Calculated properties

Within PBEsol ΔSCF on r²SCAN+rVV10 geometries, a Se atom (bonded to 2 Ni and 2 Al of the surface) of reacted H2Se (split into Se (on Al and Ni) and 2 × H (on Ni)) on bare NiAl(110) surface (at a coverage of 1.08/nm²) (remark: its lab check passed, but had no case like this; its calibration, in a metal, may not carry over; other products may be lower) is found to have a core-level Se 3d5/2 binding energy (from the Fermi level, calibrated to one measured line) of 53.92 eV.